Nb3N (space group Pnma), Hf atom occupying a Nb lattice site (HfNb) (14-fold site), substitution level 1/24 by r2SCAN+SOC -> average DOS within approximately ±0.4 eV of the Fermi level 0.497 states/eV per atom